Computed values

formula; symmetry; case; theory; remark; Al 2p binding energy shift relative to defect-free bulk in the initial-state approximation (single atom 2.4 Å from the defect centre) [eV]; Al 2p binding energy shift relative to defect-free bulk in the initial-state approximation (single atom 2.5 Å from the defect centre) [eV]; Al 2p binding energy shift relative to defect-free bulk in the initial-state approximation (single atom 3.1 Å from the defect centre) [eV]; mean initial-state Al 2p binding energy shift of 2 atoms at 3.2 Å from the defect centre, relative to the pristine crystal [eV]; Al 2p binding energy shift relative to defect-free bulk in the initial-state approximation (single atom 4.0 Å from the defect centre) [eV]; Al 2p binding energy shift relative to defect-free bulk in the initial-state approximation (single atom 4.2 Å from the defect centre) [eV]
wurtzite AlN; P63mc; Hf on Al's site next to Hf on Al's site, charge -2; r²SCAN; such values missed their lab check, which had only other elements; -1.38; -1.05; -1.41; -0.92; -0.86; -1.18